Simulation summary

3.0×10²¹ cm⁻³ Ga-doped SiC (polytype 4H, P63mc, C-site dopant fraction 6.25%), periodic array of neutral dopants, site beside 4 Si (hexagonal), at the undoped r2SCAN lattice, a competing form, moved to the site beside 4 Si (quasi-cubic), site symmetry 3m by r²SCAN (remark: not checked against measurements) => relative energy ΔE with respect to the lowest-energy configuration of site symmetry 3m 0.07 eV, mean bond distance between the gallium atom and its first neighbours 2.128 angstrom, minimum nearest-neighbor bond length d<sub>min</sub> of Ga 2.111 angstrom, longest first-neighbour distance around the gallium atom 2.134 angstrom, magnitude of the Ga off-centring from the lattice site 0.10 angstrom
ZnO (P63mc) with Mo on 2.78% of the Zn sites (1.2×10²¹ cm⁻³), periodic array of neutral dopants, at the undoped r2SCAN lattice, a competing form, site symmetry 3m by r²SCAN (remark: not checked against measurements) => relative energy ΔE with respect to the lowest-energy configuration of site symmetry 3m 0.80 eV, mean bond distance between the molybdenum atom and its first neighbours 1.985 angstrom, minimum nearest-neighbor bond length d<sub>min</sub> of Mo 1.955 angstrom, longest first-neighbour distance around the molybdenum atom 2.073 angstrom, magnitude of the Mo off-centring from the lattice site 0.31 angstrom
heavily antimony-doped 4H-SiC (P6_3mc) with 1.56% silicon-site substitution (7.6×10²⁰ cm⁻³), periodic array of neutral dopants, site beside 4 C (hexagonal), at the undoped r2SCAN lattice, a competing form, moved to the site beside 4 C (quasi-cubic), site symmetry 3m by r²SCAN (remark: not checked against measurements) => relative energy ΔE with respect to the lowest-energy configuration of site symmetry 3m 0.01 eV, mean bond distance between the antimony atom and its first neighbours 2.060 angstrom, minimum nearest-neighbor bond length d<sub>min</sub> of Sb 2.059 angstrom, longest first-neighbour distance around the antimony atom 2.063 angstrom, magnitude of the Sb off-centring from the lattice site 0.01 angstrom
4H-SiC (P63mc) with N on 2.08% of the Si sites (1.0×10²¹ cm⁻³), periodic array of neutral dopants, site beside 4 C (hexagonal), at the undoped r2SCAN lattice, lowest competing form, moved to the site beside 4 C (quasi-cubic), site symmetry m by r²SCAN (remark: not checked against measurements) => relative energy ΔE with respect to the lowest-energy configuration of site symmetry 3m -0.03 eV, mean bond distance between the nitrogen atom and its first neighbours 1.800 angstrom, minimum nearest-neighbor bond length d<sub>min</sub> of N 1.595 angstrom, longest first-neighbour distance around the nitrogen atom 2.415 angstrom, magnitude of the N off-centring from the lattice site 0.32 angstrom, magnetic moment per impurity atom 1 μB